[AM05] NaCl-type strontium monosulfide, (001)-oriented surface, 9.0 Å film (remark: doubtful: it includes the strain energy of another functional's geometry): E_surf = 0.43 J/m^2
[HSE] Li4SrAs2 (R-3m), (11-20) surface, 6.6 Å film: conduction band minimum below the vacuum level = 3.06 eV